Relaxed structures from a DFT study of these cases:
- an S vacancy with added NH near the interface of amorphous HfO2 on monolayer WS2
- an S vacancy near the interface of amorphous HfO2 on monolayer WS2

They can include metastable forms and reference structures, such as a clean host or a free molecule. Learned potentials proposed many of the starting structures, and made any amorphous part.

A periodic cell (H9Hf46NO96S31W16), relaxed in r2SCAN+rVV10:
199
Lattice="12.6808 0 0 0 10.9819 0 0 0 19.6542" pbc="T T T"
S 2.361 1.511 1.343
S 5.502 1.513 1.531
S 8.663 1.508 1.506
S 11.875 1.502 1.514
S 0.786 4.238 1.505
S 10.28 4.229 1.512
S 7.084 4.251 1.529
S 2.36 7 1.509
S 8.664 6.99 1.512
S 11.865 6.975 1.476
S 0.784 9.766 1.468
S 3.951 9.771 1.512
S 7.09 9.76 1.542
S 10.272 9.757 1.492
S 3.924 4.26 1.552
S 5.49 7.031 1.575
W 0.858 0.637 3.035
W 11.879 8.826 3.018
W 3.842 0.649 3.052
W 7.093 0.598 3.098
W 10.265 0.595 3.057
W 2.346 3.236 3.056
W 5.509 3.338 3.103
W 8.682 3.337 3.074
W 11.872 3.333 3.078
W 0.777 6.079 3.06
W 3.913 6.09 3.112
W 7.093 6.083 3.094
W 10.27 6.075 3.053
W 2.354 8.84 3.053
W 8.681 8.826 3.067
W 5.513 8.86 3.112
N 2.335 1.504 4.088
S 8.69 1.514 4.647
S 11.884 1.482 4.631
S 0.793 4.222 4.632
S 10.28 4.253 4.634
S 2.328 7.019 4.645
S 8.695 6.998 4.636
S 11.854 6.999 4.584
S 10.302 9.719 4.57
S 0.787 9.774 4.586
S 3.889 9.805 4.644
S 5.456 1.499 4.651
S 3.896 4.216 4.666
S 7.107 4.254 4.653
S 5.513 7.012 4.665
S 7.114 9.752 4.666
H 9.767 10.103 6.651
H 12.113 7.311 6.849
O 3.278 1.903 7.161
H 5.349 2.706 7.222
H 9.693 3.318 7.15
H 6.247 6.626 7.297
O 12.645 10.598 7.31
O 0.157 2.554 7.447
O 0.222 7.399 7.402
O 9.88 10.742 7.366
Hf 11.504 1.154 7.538
O 5.893 3.46 7.535
O 4.244 6.73 7.473
O 2.415 4.766 7.666
O 5.007 9.664 7.846
O 9.658 2.763 7.949
O 6.718 6.02 7.894
O 2.6 9.657 8.012
Hf 4.427 4.879 8.188
Hf 3.796 0.369 8.288
O 5.889 0.972 8.261
Hf 1.919 2.806 8.281
O 11.745 4.911 8.424
Hf 0.659 9.184 8.438
O 8.226 8.861 8.457
Hf 0.837 5.74 8.606
Hf 7.375 2.426 8.7
Hf 3.93 8.145 8.743
Hf 6.655 10.094 8.89
O 1.991 7.423 9.146
O 8.201 0.604 9.237
O 1.872 1.096 9.298
Hf 7.811 6.95 9.32
O 11.171 0.656 9.432
O 9.728 6.342 9.386
O 11.377 8.763 9.399
Hf 9.788 9.988 9.378
O 3.82 3.273 9.463
O 8.066 4.341 9.511
Hf 10.267 4.327 9.613
O 5.97 8.065 9.663
O 1.448 4.177 10.017
O 4.324 5.701 10.02
O 3.904 0.044 10.294
O 0.15 6.47 10.44
O 1.137 9.637 10.378
O 6.628 2.457 10.514
O 11.824 3.157 10.585
O 9.094 8.473 10.829
O 6.529 10.519 10.827
O 9.241 2.606 10.933
Hf 10.858 7.288 10.931
O 3.739 8.21 10.907
O 7.216 6.206 11.133
Hf 1.873 0.454 11.192
Hf 1.543 7.837 11.232
Hf 11.013 1.515 11.297
Hf 3.431 4.013 11.292
O 9.562 10.867 11.296
O 10.889 5.28 11.383
Hf 5.279 6.828 11.432
Hf 7.804 1.021 11.471
Hf 7.462 4.125 11.538
Hf 0.164 4.646 11.654
O 2.165 5.561 11.95
Hf 4.739 10.079 11.854
O 2.483 2.282 12.04
O 5.471 4.455 12.116
O 12.276 8.202 12.113
O 0.057 0.724 12.188
O 5.984 8.527 12.49
O 2.787 10.239 12.521
Hf 8.923 9.255 12.759
O 7.488 2.442 13.011
O 8.826 4.653 13.011
O 9.937 7.357 12.981
O 5.245 0.531 13.061
O 2.128 7.898 13.097
O 7.867 10.88 13.235
O 10.465 1.673 13.263
O 4.411 6.595 13.284
O 0.317 3.555 13.352
O 10.623 9.795 13.514
O 3.433 4.04 13.604
O 0.163 6.123 13.653
Hf 2.441 6.072 14.03
Hf 11.843 0.345 14.143
Hf 2.021 2.584 14.131
Hf 11.716 7.928 14.068
O 6.678 5.963 14.195
Hf 9.2 3.005 14.27
Hf 5.269 4.5 14.439
Hf 8.724 6.26 14.394
Hf 5.758 7.81 14.39
O 7.899 8.3 14.428
Hf 2.285 9.451 14.417
Hf 6.558 0.853 14.475
O 0.238 9.576 14.55
O 2.402 0.541 14.673
O 4.233 9.084 14.873
O 5.452 2.51 15.085
O 10.665 6.162 15.137
Hf 12.227 4.766 15.187
O 0.436 1.751 15.33
O 1.6 4.54 15.318
O 10.855 3.253 15.436
O 2.05 7.52 15.425
O 8.2 1.775 15.518
O 8.486 4.51 15.5
O 4.034 5.709 15.544
O 6.39 10.218 15.652
O 10.852 0.525 15.809
O 10.6 8.697 15.887
O 2.95 2.601 16.092
O 12.655 6.538 16.424
O 5.918 7.753 16.417
O 8.531 6.901 16.487
O 5.965 4.488 16.577
Hf 1.97 0.72 16.719
Hf 7.774 8.861 16.654
O 2.32 9.667 16.67
Hf 4.57 9.492 16.889
Hf 11.903 2.073 17.036
Hf 4.917 2.475 17.071
Hf 10.838 7.101 17.122
O 12.494 4.074 17.158
O 8.759 10.514 17.153
O 4.033 0.53 17.28
Hf 1.905 3.982 17.295
Hf 7.882 5.046 17.335
Hf 1.497 7.718 17.286
O 0.071 0.113 17.392
Hf 10.939 10.171 17.375
Hf 8.439 1.543 17.49
Hf 4.476 5.967 17.484
O 3.732 7.896 17.831
O 6.488 1.562 17.857
O 2.287 5.91 17.883
O 12.262 8.457 17.949
O 1.223 2.208 17.995
O 8.538 3.417 18.128
O 3.922 3.977 18.06
O 10.437 1.248 18.192
O 9.839 5.652 18.241
O 6.327 9.44 18.168
O 9.595 8.501 18.264
O 6.348 5.998 18.535
H 6.515 10.299 18.576
H 10.214 4.892 18.704
H 6.479 6.659 19.228
H 9.467 8.299 19.198

A periodic cell (H9Hf46NO96S31W16, charge -2), relaxed in r2SCAN+rVV10:
199
Lattice="12.6808 0 0 0 10.9819 0 0 0 19.6542" pbc="T T T"
S 4.307 1.601 1.388
S 10.734 1.591 1.398
S 1.131 1.595 1.51
S 7.498 1.567 1.495
S 2.712 4.334 1.502
S 5.913 4.311 1.487
S 9.111 4.314 1.542
S 12.199 4.324 1.546
S 1.156 7.094 1.475
S 4.303 7.079 1.494
S 7.493 7.058 1.466
S 10.659 7.083 1.492
S 2.724 9.847 1.465
S 5.884 9.845 1.503
S 9.047 9.898 1.531
S 12.242 9.856 1.488
W 2.774 0.707 3.021
W 5.824 0.689 3.028
W 4.312 3.374 3.016
W 5.912 6.153 3.044
W 1.165 8.921 3.041
W 4.301 8.925 3.042
W 7.417 8.863 3.041
W 10.662 8.916 3.031
W 12.209 0.699 3.083
W 9.199 0.813 3.068
W 10.638 3.271 3.106
W 1.145 3.42 3.078
W 7.484 3.405 3.06
W 2.732 6.162 3.055
W 9.071 6.19 3.066
W 12.261 6.216 3.065
N 4.301 1.605 4.137
S 9.031 9.851 4.529
S 1.185 1.583 4.612
S 7.426 1.574 4.628
S 2.77 4.305 4.619
S 5.879 4.299 4.6
S 9.062 4.341 4.646
S 12.223 4.349 4.622
S 1.182 7.101 4.628
S 4.323 7.084 4.6
S 7.471 7.071 4.631
S 10.649 7.109 4.61
S 12.249 9.803 4.589
S 2.747 9.875 4.609
S 5.86 9.861 4.607
S 10.678 1.541 4.802
H 4.273 1.639 5.155
H 9.019 10.125 6.653
H 11.425 7.351 6.865
O 2.567 1.915 7.235
H 9.028 3.332 7.167
H 6.369 5.361 7.403
O 12.221 7.419 7.414
O 12.028 10.633 7.382
O 9.262 10.682 7.408
Hf 10.811 1.146 7.543
O 12.132 2.551 7.455
O 6.725 6.239 7.612
O 3.711 6.563 7.621
O 1.666 4.685 7.66
O 5.392 3.791 7.79
O 4.365 9.684 7.876
O 8.975 2.776 7.966
O 1.972 9.654 8.041
Hf 3.149 0.398 8.346
O 5.219 1.006 8.276
Hf 3.676 4.685 8.255
Hf 1.16 2.768 8.366
O 11.082 4.904 8.423
O 7.605 8.907 8.513
Hf 0.03 9.19 8.462
Hf 0.168 5.734 8.597
Hf 6.645 2.519 8.671
Hf 3.327 8.107 8.708
Hf 6.03 10.136 8.887
O 1.372 7.393 9.133
O 7.544 0.611 9.275
O 1.145 1.036 9.342
Hf 7.243 6.981 9.3
Hf 9.157 9.997 9.42
O 10.488 0.673 9.468
O 9.155 6.353 9.456
O 10.759 8.776 9.458
O 3.084 3.139 9.577
O 7.499 4.344 9.596
Hf 9.636 4.324 9.644
O 5.339 7.991 9.645
O 0.742 4.175 10.01
O 3.705 5.542 10.131
O 3.238 0.082 10.354
O 0.516 9.601 10.416
O 5.993 2.473 10.543
O 12.21 6.463 10.462
O 11.182 3.136 10.614
O 5.856 10.497 10.826
O 3.116 8.196 10.862
O 8.486 8.472 10.879
O 8.608 2.598 11.032
Hf 10.248 7.284 10.973
O 6.574 6.171 11.144
Hf 1.224 0.435 11.233
Hf 0.937 7.811 11.233
Hf 10.358 1.506 11.335
O 8.916 10.865 11.345
Hf 2.876 3.976 11.395
O 10.282 5.269 11.432
Hf 4.67 6.83 11.386
Hf 7.151 1.012 11.457
Hf 6.865 4.107 11.578
Hf 12.222 4.621 11.669
Hf 4.092 10.078 11.883
O 1.534 5.488 11.991
O 1.828 2.249 12.106
O 12.09 0.699 12.222
O 4.875 4.324 12.23
O 11.681 8.177 12.164
O 5.328 8.517 12.508
O 2.144 10.197 12.548
Hf 8.297 9.243 12.787
O 9.317 7.339 13.025
O 4.593 0.527 13.088
O 6.875 2.4 13.059
O 8.222 4.63 13.063
O 1.539 7.857 13.104
O 3.795 6.535 13.246
O 7.2 10.844 13.231
O 9.847 1.651 13.322
O 12.357 3.542 13.394
O 9.997 9.775 13.543
O 2.803 4.004 13.664
O 12.235 6.113 13.714
Hf 1.819 6.043 14.051
Hf 11.092 7.898 14.102
Hf 11.22 0.318 14.168
Hf 1.375 2.558 14.165
O 6.064 5.924 14.223
Hf 8.573 2.974 14.312
Hf 8.105 6.239 14.43
Hf 5.105 7.745 14.383
O 7.254 8.274 14.441
Hf 1.652 9.413 14.437
Hf 5.935 0.842 14.486
Hf 4.657 4.46 14.46
O 12.293 9.546 14.582
O 1.76 0.509 14.697
O 3.604 9.052 14.882
O 4.823 2.482 15.122
Hf 11.604 4.743 15.227
O 10.046 6.138 15.177
O 12.483 1.726 15.365
O 0.98 4.519 15.36
O 1.403 7.494 15.444
O 10.228 3.231 15.483
O 7.863 4.49 15.541
O 3.439 5.732 15.543
O 7.566 1.751 15.568
O 5.755 10.226 15.684
O 10.226 0.489 15.831
O 9.979 8.666 15.915
O 2.316 2.568 16.123
O 5.291 7.738 16.404
O 12.032 6.493 16.489
O 7.909 6.887 16.514
O 5.337 4.468 16.606
Hf 1.334 0.69 16.745
Hf 7.137 8.837 16.652
O 1.689 9.639 16.686
Hf 3.95 9.474 16.892
Hf 11.268 2.049 17.069
Hf 4.282 2.445 17.103
O 11.876 4.039 17.193
Hf 10.219 7.08 17.169
O 8.121 10.483 17.169
O 3.395 0.499 17.299
Hf 1.281 3.952 17.331
Hf 0.876 7.692 17.319
O 12.117 0.092 17.425
Hf 7.251 5.028 17.369
Hf 10.301 10.149 17.398
Hf 7.777 1.51 17.547
Hf 3.854 5.952 17.503
O 3.106 7.878 17.826
O 5.829 1.53 17.902
O 1.68 5.884 17.901
O 0.604 2.176 18.024
O 11.652 8.44 17.968
O 3.303 3.958 18.078
O 9.779 1.227 18.188
O 7.871 3.39 18.156
O 9.21 5.614 18.248
O 5.705 9.36 18.172
O 9.002 8.486 18.297
O 5.718 6.027 18.537
H 5.896 10.148 18.699
H 9.555 4.9 18.799
H 5.885 6.666 19.243
H 8.889 8.401 19.252

A periodic cell (H9Hf46NO96S31W16), relaxed in r2SCAN+rVV10:
199
Lattice="12.6808 0 0 0 10.9819 0 0 0 19.6542" pbc="T T T"
S 4.354 1.51 1.411
S 1.187 1.502 1.508
S 7.53 1.503 1.5
S 2.768 4.249 1.513
S 5.946 4.245 1.492
S 9.134 4.234 1.53
S 12.29 4.239 1.524
S 1.202 6.993 1.504
S 4.351 7.003 1.513
S 7.529 6.996 1.498
S 10.71 6.979 1.497
S 2.783 9.755 1.486
S 5.944 9.763 1.513
S 9.12 9.769 1.515
S 12.304 9.754 1.488
S 10.711 1.513 1.554
W 2.812 0.618 3.037
W 5.9 0.624 3.044
W 4.362 3.293 3.03
W 10.723 8.82 3.042
W 9.099 0.6 3.086
W 12.307 0.579 3.087
W 1.199 3.326 3.088
W 7.523 3.333 3.066
W 10.713 3.342 3.113
W 2.787 6.073 3.076
W 5.941 6.075 3.059
W 9.111 6.081 3.067
W 12.302 6.079 3.074
W 1.211 8.831 3.054
W 4.362 8.84 3.064
W 7.516 8.831 3.057
N 4.352 1.516 4.143
S 1.232 1.488 4.633
S 7.472 1.511 4.641
S 2.82 4.213 4.637
S 5.92 4.224 4.615
S 9.099 4.26 4.649
S 1.216 7.001 4.634
S 4.373 7.003 4.629
S 7.519 7.003 4.622
S 10.697 6.997 4.613
S 9.117 9.711 4.585
S 12.308 9.711 4.608
S 2.8 9.783 4.623
S 5.928 9.783 4.631
S 10.693 1.486 4.663
S 12.309 4.265 4.659
H 4.322 1.543 5.163
H 9.002 10.096 6.705
H 11.255 7.386 7.016
O 2.537 1.971 7.21
H 9.034 3.374 7.175
O 12.096 2.542 7.344
O 11.924 10.632 7.302
H 6.326 5.379 7.436
O 12.142 7.464 7.39
O 9.178 10.756 7.386
Hf 10.748 1.171 7.573
O 1.629 4.721 7.619
O 6.732 6.254 7.566
O 3.675 6.581 7.632
O 5.356 3.826 7.787
O 4.329 9.739 7.836
O 8.967 2.774 7.939
O 1.927 9.72 7.983
O 5.196 1.043 8.249
Hf 3.119 0.46 8.335
Hf 1.091 2.807 8.334
Hf 3.632 4.694 8.278
O 11.031 4.939 8.359
Hf 12.669 9.238 8.425
O 7.589 8.931 8.489
Hf 0.128 5.767 8.579
Hf 6.616 2.546 8.672
Hf 3.279 8.167 8.656
Hf 6.001 10.159 8.863
O 1.324 7.455 9.075
O 7.518 0.635 9.269
O 1.081 1.07 9.303
Hf 7.225 6.996 9.276
O 9.136 6.388 9.441
O 10.726 8.803 9.431
Hf 9.122 10.017 9.427
O 10.488 0.682 9.468
O 3.012 3.154 9.579
O 7.491 4.364 9.573
Hf 9.625 4.357 9.629
O 5.321 8.037 9.593
O 0.621 4.205 9.912
O 3.729 5.515 10.16
O 3.195 0.134 10.338
O 0.471 9.652 10.375
O 5.965 2.498 10.535
O 12.207 6.496 10.456
O 11.142 3.148 10.595
O 3.083 8.241 10.788
O 5.811 10.525 10.796
O 8.461 8.494 10.867
O 8.575 2.614 11.031
Hf 10.233 7.307 10.962
O 6.53 6.184 11.115
Hf 1.189 0.479 11.203
Hf 0.906 7.88 11.194
Hf 10.33 1.53 11.346
Hf 4.645 6.918 11.325
O 8.896 10.887 11.337
Hf 7.121 1.026 11.447
Hf 2.958 3.954 11.443
O 10.275 5.293 11.402
Hf 6.868 4.122 11.572
Hf 12.221 4.628 11.646
Hf 4.061 10.138 11.877
O 1.542 5.402 11.969
O 1.815 2.264 12.098
O 11.663 8.217 12.148
O 12.068 0.72 12.221
O 4.902 4.232 12.284
O 5.273 8.557 12.501
O 2.098 10.205 12.508
Hf 8.287 9.256 12.781
O 9.307 7.352 13.009
O 4.567 0.588 13.067
O 6.878 2.402 13.059
O 8.221 4.644 13.053
O 1.539 7.847 13.053
O 3.787 6.518 13.169
O 7.162 10.838 13.204
O 9.832 1.659 13.326
O 12.334 3.54 13.381
O 9.982 9.789 13.545
O 2.814 3.988 13.687
O 12.224 6.112 13.662
Hf 1.823 6.035 14.006
Hf 11.09 7.899 14.083
Hf 11.209 0.322 14.164
Hf 1.361 2.558 14.153
O 6.055 5.919 14.213
Hf 8.565 2.986 14.305
Hf 8.089 6.251 14.415
Hf 5.066 7.718 14.354
O 7.224 8.282 14.416
Hf 1.641 9.414 14.401
Hf 5.928 0.858 14.469
Hf 4.671 4.435 14.458
O 12.283 9.545 14.579
O 1.748 0.509 14.684
O 3.599 9.072 14.851
O 4.824 2.476 15.152
Hf 11.599 4.745 15.185
O 10.029 6.135 15.153
O 0.976 4.527 15.336
O 12.475 1.729 15.366
O 1.42 7.496 15.398
O 10.217 3.238 15.483
O 7.846 4.498 15.537
O 3.467 5.777 15.498
O 7.557 1.757 15.559
O 5.748 10.264 15.689
O 10.214 0.504 15.837
O 9.951 8.679 15.906
O 2.305 2.565 16.123
O 12.024 6.532 16.406
O 5.282 7.762 16.381
O 7.89 6.901 16.502
O 5.327 4.474 16.625
Hf 7.124 8.861 16.607
Hf 1.32 0.691 16.733
O 1.683 9.641 16.66
Hf 3.937 9.479 16.864
Hf 11.257 2.064 17.057
Hf 4.272 2.433 17.118
Hf 10.209 7.079 17.13
O 11.864 4.067 17.176
O 8.114 10.491 17.2
O 3.381 0.501 17.317
Hf 1.267 3.957 17.306
Hf 0.869 7.699 17.264
O 12.108 0.095 17.431
Hf 7.233 5.044 17.354
Hf 10.296 10.15 17.385
Hf 7.782 1.527 17.527
Hf 3.843 5.959 17.468
O 3.106 7.885 17.821
O 5.837 1.538 17.939
O 1.663 5.894 17.872
O 0.583 2.19 18.026
O 11.649 8.427 17.956
O 3.288 3.967 18.075
O 9.782 1.251 18.217
O 7.857 3.41 18.17
O 5.696 9.386 18.162
O 9.207 5.63 18.252
O 9.009 8.476 18.293
O 5.703 6.08 18.54
H 5.895 10.246 18.562
H 9.581 4.839 18.657
H 5.864 6.9 19.024
H 8.89 8.284 19.228

A periodic cell (H9Hf46NO96S31W16), relaxed in r2SCAN+rVV10:
199
Lattice="12.6808 0 0 0 10.9819 0 0 0 19.6542" pbc="T T T"
S 4.509 1.415 1.364
S 1.365 1.401 1.537
S 7.678 1.399 1.506
S 6.089 4.149 1.517
S 9.294 4.136 1.528
S 12.468 4.142 1.537
S 1.373 6.897 1.532
S 7.682 6.9 1.509
S 10.877 6.88 1.507
S 2.948 9.669 1.525
S 6.106 9.668 1.539
S 9.292 9.662 1.526
S 12.475 9.651 1.51
S 10.88 1.413 1.554
S 2.945 4.151 1.556
S 4.503 6.922 1.554
W 3.024 0.547 3.067
W 9.265 0.498 3.086
W 12.465 0.477 3.101
W 6.02 0.551 3.056
W 4.528 3.142 3.063
W 1.366 3.228 3.113
W 7.684 3.235 3.068
W 10.876 3.245 3.112
W 2.951 5.983 3.113
W 6.101 5.987 3.083
W 9.27 5.981 3.069
W 12.468 5.98 3.091
W 1.37 8.732 3.085
W 7.689 8.731 3.074
W 10.889 8.72 3.057
W 4.527 8.751 3.099
N 4.529 1.411 4.122
S 1.397 1.384 4.649
S 7.633 1.412 4.641
S 6.087 4.121 4.633
S 9.26 4.158 4.647
S 7.689 6.904 4.638
S 10.853 6.893 4.618
S 9.286 9.618 4.599
S 12.467 9.617 4.63
S 10.844 1.395 4.667
S 2.993 4.109 4.67
S 12.465 4.165 4.67
S 1.371 6.904 4.668
S 4.54 6.912 4.659
S 2.961 9.697 4.654
S 6.101 9.701 4.652
H 8.965 10.136 6.676
H 11.274 7.338 6.933
H 4.993 1.314 7.06
H 9.016 3.434 7.165
O 2.503 1.968 7.293
H 6.29 5.451 7.348
O 11.891 10.631 7.326
O 12.066 2.563 7.4
O 12.106 7.446 7.415
O 9.125 10.779 7.38
Hf 10.729 1.177 7.529
O 1.604 4.724 7.648
O 6.701 6.304 7.558
O 3.655 6.575 7.622
O 5.368 3.837 7.808
O 8.924 2.861 7.949
O 4.243 9.784 7.899
O 5.253 1.11 7.974
O 1.829 9.655 7.95
Hf 2.875 0.363 8.345
Hf 3.618 4.69 8.273
Hf 1.059 2.838 8.381
O 11.016 4.944 8.377
O 7.545 8.94 8.492
Hf 12.567 9.21 8.451
Hf 0.107 5.777 8.597
Hf 6.735 2.695 8.688
Hf 3.242 8.133 8.666
Hf 5.975 10.135 8.819
O 1.302 7.439 9.105
O 7.414 0.673 9.232
O 1.009 1.049 9.302
Hf 7.193 6.982 9.288
O 10.416 0.729 9.44
O 9.127 6.439 9.436
O 10.67 8.849 9.445
Hf 9.069 10.058 9.416
O 2.978 3.2 9.601
Hf 9.611 4.412 9.647
O 7.458 4.481 9.578
O 5.29 8.044 9.579
O 0.605 4.225 9.969
O 3.683 5.569 10.143
O 3.142 0.168 10.322
O 0.448 9.653 10.38
O 5.922 2.558 10.481
O 12.146 6.531 10.454
O 11.095 3.197 10.624
O 5.735 10.558 10.73
O 3.053 8.268 10.799
O 8.502 2.648 10.941
O 8.413 8.534 10.87
Hf 10.185 7.353 10.985
O 6.495 6.226 11.142
Hf 1.124 0.502 11.231
Hf 0.871 7.879 11.214
Hf 10.263 1.565 11.321
Hf 4.604 6.936 11.35
O 8.815 10.937 11.31
Hf 7.03 1.058 11.419
Hf 2.876 4.016 11.44
O 10.226 5.339 11.428
Hf 6.803 4.164 11.592
Hf 12.169 4.679 11.682
Hf 4.012 10.166 11.862
O 1.487 5.5 11.974
O 1.757 2.301 12.098
O 11.999 0.747 12.194
O 11.626 8.25 12.153
O 4.84 4.299 12.268
O 5.239 8.604 12.491
O 2.064 10.257 12.517
Hf 8.229 9.298 12.782
O 4.561 0.643 13.001
O 6.835 2.449 13.022
O 8.17 4.682 13.044
O 9.262 7.398 13.014
O 1.497 7.905 13.073
O 3.742 6.574 13.19
O 7.105 10.883 13.183
O 9.773 1.714 13.294
O 12.292 3.583 13.393
O 9.929 9.841 13.525
O 2.753 4.047 13.678
O 12.176 6.156 13.677
Hf 1.769 6.091 14.031
Hf 11.039 7.951 14.094
Hf 11.147 0.378 14.159
Hf 1.318 2.605 14.167
O 6.004 5.973 14.207
Hf 8.515 3.03 14.304
Hf 8.041 6.295 14.418
Hf 5.033 7.787 14.363
O 7.181 8.326 14.419
Hf 1.588 9.465 14.42
Hf 5.874 0.896 14.464
Hf 4.611 4.498 14.469
O 12.229 9.609 14.564
O 1.709 0.558 14.686
O 3.543 9.11 14.856
O 4.76 2.516 15.125
Hf 11.547 4.788 15.207
O 9.982 6.177 15.156
O 12.425 1.769 15.361
O 0.924 4.574 15.35
O 1.341 7.548 15.414
O 7.499 1.792 15.535
O 10.167 3.276 15.474
O 7.792 4.539 15.523
O 3.401 5.82 15.513
O 5.691 10.288 15.66
O 10.156 0.552 15.825
O 9.919 8.716 15.891
O 2.252 2.612 16.125
O 11.968 6.559 16.442
O 5.229 7.801 16.39
O 7.842 6.935 16.493
O 5.275 4.514 16.598
Hf 7.068 8.893 16.634
Hf 1.271 0.736 16.739
O 1.627 9.685 16.666
Hf 3.882 9.522 16.875
Hf 11.207 2.097 17.063
Hf 4.223 2.481 17.105
Hf 10.151 7.122 17.139
O 11.809 4.096 17.182
O 8.065 10.535 17.152
O 3.334 0.546 17.304
Hf 1.215 3.999 17.323
Hf 0.809 7.742 17.288
O 12.055 0.132 17.413
Hf 7.193 5.075 17.355
Hf 10.241 10.192 17.381
Hf 7.736 1.56 17.515
Hf 3.791 6.002 17.482
O 3.046 7.926 17.82
O 5.793 1.581 17.898
O 1.611 5.937 17.878
O 0.531 2.223 18.026
O 11.577 8.477 17.96
O 7.836 3.439 18.139
O 3.239 4.012 18.064
O 9.735 1.267 18.209
O 5.634 9.457 18.155
O 9.148 5.671 18.252
O 8.916 8.525 18.265
O 5.662 6.068 18.529
H 5.82 10.305 18.585
H 9.517 4.913 18.72
H 5.814 6.747 19.198
H 8.795 8.377 19.21
